At the GGA-PBEsol level, Cd2Mg2Se3Te (space group Fmm2, #42) shows an energy relative to the C2 ordering of 0.343 meV atom⁻¹.
At the HSE level, AlAs2BGaP (space group P1, #1) (P1 ordered phase, 56% dissimilar pairs) shows an energy relative to the C2 ordering of -0.396 meV atom⁻¹.
According to HSE, Ag2HgGeSe2Te2 (space group P1) (P1 order with 67% unlike pairs) (remark: doubtful: it includes the strain energy of another functional's geometry) has an energy relative to the C2 ordering of -5.634 meV atom⁻¹.
According to r²SCAN, Li2MgS2Se2Si (space group Pm, #6) (Pm ordered phase, 58% dissimilar pairs) (remark: doubtful: it includes the strain energy of another functional's geometry) has an energy relative to the C2 ordering of 3.178 meV atom⁻¹.
According to vdW-DF3-opt2, As2PbSb2SnZn2 (space group P1, #1) (remark: doubtful: it includes the strain energy of another functional's geometry) has an energy relative to the C2 ordering of 10.45 meV atom⁻¹.
According to SCAN, KAlSeS (space group P-1) (P-1 order with 43% unlike pairs) (remark: doubtful: it includes the strain energy of another functional's geometry) has an energy relative to the C2 ordering of -0.796 meV atom⁻¹.
According to MACE-MPA-0 (machine-learned potential), B5P2AsSb2 (space group P1) (P1 order with 67% unlike pairs) has an energy relative to the C2 ordering of 4.475 meV atom⁻¹.
According to SCAN, HfSi3Ti2 (space group C2/c, #15) (remark: doubtful: it includes the strain energy of another functional's geometry) has an energy relative to the C2 ordering of 0.223 meV atom⁻¹.
According to DFT-LDA, AgAuBr2CuI2 (space group Aem2, #39) (remark: doubtful: it includes the strain energy of another functional's geometry) has an energy relative to the C2 ordering of 6.691 meV atom⁻¹.
At the r²SCAN level, ordered HfTe0.25Se0.75 (space group Cc, #9) (Cc ordered phase, 50% dissimilar pairs) shows an energy relative to the C2 ordering of -3.520 meV atom⁻¹.
According to r²SCAN, MoS6SrW (space group C2/c, #15) has an energy relative to the C2 ordering of 0.018 meV atom⁻¹.
At the r²SCAN level, As3Cd2PSi2 (space group P1, #1) (P1 ordered phase, 58% dissimilar pairs) shows an energy relative to the C2 ordering of 109.6 meV atom⁻¹.
At the SevenNet-l3i5 (machine-learned potential) level, AsBi2Cd2Ge2P (space group P1, #1) (P1 ordered phase, 67% dissimilar pairs) (remark: doubtful: it relaxed to a cell whose proportions differ from the given one's by over 8%) shows an energy relative to the C2 ordering of -30.29 meV atom⁻¹.
According to r2SCAN+D3(BJ), AgCdCuSe2SiTe2 (space group Ama2, #40) (remark: doubtful: it includes the strain energy of another functional's geometry) has an energy relative to the C2 ordering of 8.297 meV atom⁻¹.
According to DFT-LDA, CdCu2S2Se2Sn (space group P1, #1) (P1 ordered phase, 50% dissimilar pairs) (remark: doubtful: it includes the strain energy of another functional's geometry) has an energy relative to the C2 ordering of 12.17 meV atom⁻¹.
At the GGA-PBEsol level, As2Be2Ge2PSb (space group P1, #1) (P1 ordered phase, 67% dissimilar pairs) (remark: doubtful: it relaxed to a cell whose proportions differ from the given one's by over 8%) shows an energy relative to the C2 ordering of -0.006 meV atom⁻¹.